First-principles data

Crystal	Case	Functional	Remark	C_Q(¹⁷O) [MHz]
amorphous indium gallium zinc oxide with an atomic ratio of In:Ga:Zn = 1:3:2	O atom (bonded to 1 In, 1 Ga and 1 Zn; 2.70 Å from the defect) at an O vacancy holding one H (charge +1; as H on metal; the missing O was bonded to 2 Ga and 1 Zn; nearest metals Ga at 2.0 Å, Ga at 2.0 Å, Zn at 2.9 Å, Ga at 3.2 Å and Ga at 3.3 Å)	HSE06 on r2SCAN geometries	such values missed their lab check; a learned potential made the glass	5.39